{"formula": "hcp Au", "case": "-0.5% [11-20] uniaxial strain", "xc": "SevenNet-0 (machine-learned potential)", "lowest zone-center optical phonon frequency (negative if imaginary) [1/cm]": 34.15}
{"formula": "orthorhombic NiAgCu3", "sg": "Imm2, #44", "case": "+3% (001) biaxial strain, out-of-plane dimension fixed", "xc": "r2SCAN", "lowest zone-center optical phonon frequency (negative if imaginary) [1/cm]": 91.68}
{"formula": "tetragonal BaPdZn2Si", "sg": "I4mm, #107", "case": "applied [110]–[001] shear of +4.5%", "xc": "SevenNet-l3i5 (machine-learned potential)", "lowest zone-center optical phonon frequency (negative if imaginary) [1/cm]": 62.67}
{"formula": "tetragonal ordered Si0.125Ge0.875", "sg": "P-4m2, #115", "case": "at 4 gigapascals", "xc": "PET-MAD-S 1.6 (machine-learned potential)", "lowest zone-center optical phonon frequency (negative if imaginary) [1/cm]": 66.91}
{"formula": "tetragonal NbIrCo2", "sg": "P4/mmm, #123", "case": "(110) biaxial strain, ε = +0.8%", "xc": "PBEsol", "lowest zone-center optical phonon frequency (negative if imaginary) [1/cm]": 145.3, "electron-phonon coupling constant λ": 0.239, "conduction-electron mean free path at 300 K [nm]": 9.707}
{"formula": "hexagonal HfB2", "case": "-3% [11-20] uniaxial strain", "xc": "HSE06", "lowest zone-center optical phonon frequency (negative if imaginary) [1/cm]": 449.4}
{"formula": "orthorhombic Mo2RhCo", "sg": "Pmmm, #47", "xc": "r2SCAN", "lowest zone-center optical phonon frequency (negative if imaginary) [1/cm]": 126.9}
{"formula": "tetragonal La2CdO2", "sg": "I4/mmm, #139", "case": "lattice parameters set to La2ZnO2 values", "xc": "PET-OMat-S (machine-learned potential)", "lowest zone-center optical phonon frequency (negative if imaginary) [1/cm]": 75.68}
{"formula": "hexagonal HgP2", "sg": "P63/mmc, #194", "xc": "BEEF-vdW", "remark": "doubtful: it relaxed to a cell whose proportions differ from the given one's by over 8%", "lowest zone-center optical phonon frequency (negative if imaginary) [1/cm]": 13.12}
{"formula": "TlSe-type In0.5Ga0.5Te", "case": "(110) biaxial strain, ε = +1%", "xc": "r2SCAN", "remark": "doubtful", "lowest zone-center optical phonon frequency (negative if imaginary) [1/cm]": -40.05}
{"formula": "Cs2VOF5", "sg": "I4mm", "xc": "r2SCAN+D3(BJ)-ATM", "lowest zone-center optical phonon frequency (negative if imaginary) [1/cm]": 64.19, "average high-frequency dielectric constant": 2.299, "static refractive index n(0) averaged over directions": 1.516, "birefringence (ne − no)": 0.031}
{"formula": "tetragonal ZrAuRh", "sg": "I4mm, #107", "xc": "SevenNet-0 (machine-learned potential)", "lowest zone-center optical phonon frequency (negative if imaginary) [1/cm]": 88.47}